B3LYP-D4/C-PCM with 12 explicit outer waters predicts that [In(C6H4N3)(H2O)5]2+ (solvent: water) (octahedral, singlet, ligand bound by 1 ring N; ligand, in any protonation state: benzotriazole) has an In–N(ligand ring) bond length (mean) of 2.181 Å, an average In–O distance to the coordinated water molecules of 2.219 Å, a number of solute–outer water hydrogen bonds with the solute as donor of 10 and a no. of H-bonds accepted from outer H₂O of 5.
B3LYP-D4/C-PCM with 12 explicit outer waters gives [In(C6H8N3O2)(H2O)3]2+ (solvent: water) (octahedral, singlet, ligand bound by 1 amine N, 1 carboxyl O and 1 ring N, protonated at ring N; ligand, in any protonation state: L-histidinate) (remark: a structure keeps a stray imaginary mode) an In–N(ligand ring) bond length (mean) of 2.230 Å, an In–N(ligand amine) distance (mean) of 2.241 Å, an avg. d(In–O_carboxyl) of 2.247 Å, an average In–O distance to the coordinated water molecules of 2.192 Å, a number of solute–outer water hydrogen bonds with the solute as donor of 8 and a no. of H-bonds accepted from outer H₂O of 1.